DFT results

Task: estimate the HSE06 result for W2VMoC4 (R3m) (on the lattice of Ti2VMoC4).
Answer: N(E) within ~0.2 eV of EF 0.463 states/eV per atom

Task: estimate the HSEsol result for ordered Mo0.5W0.5 (Amm2) (remark: doubtful).
Answer: N(E) within ~0.2 eV of EF 0.416 states/eV per atom

Q: What does r²SCAN+rVV10 give for TiPtCuAl (F-43m) (using the TiNiCuAl cell parameters)?
A: The N(E) within ~0.2 eV of EF is 0.295 states/eV per atom and the average Fermi velocity is 2.566 10⁵ m/s.

Task: estimate the r2SCAN result for CsCl-type CoGa (+2% biaxial strain parallel to (111)).
Answer: N(E) within ~0.2 eV of EF 0.657 states/eV per atom, average Fermi velocity 2.535 10⁵ m/s, ΔE vs. the undeformed cell 11.38 meV atom⁻¹ and direction-averaged in-plane stress σip (positive for tension) 7.616 GPa

Task: estimate the HSE06 result for Ni2Au (I4/mmm) (remark: doubtful: it relaxed to a cell whose proportions differ from the given one's by over 8%).
Answer: N(E) within ~0.2 eV of EF 0.407 states/eV per atom, spin polarization near the Fermi level -55.51 % and largest single-site spin moment (m_max) 0.992 μ_B

Task: estimate the vdW-DF2 result for NbRuPdCu (Pmmm) (using the NbRuNiCu cell parameters).
Answer: N(E) within ~0.2 eV of EF 0.345 states/eV per atom and average Fermi velocity 4.102 10⁵ m/s

Q: What does r²SCAN+SOC give for Nb4W3Mo2 (P-3m1)?
A: The N(E) within ~0.2 eV of EF is 0.517 states/eV per atom.

Q: What does WC give for RuPt (I4_1/amd)?
A: The N(E) within ~0.2 eV of EF is 1.045 states/eV per atom and the average Fermi velocity is 4.617 10⁵ m/s.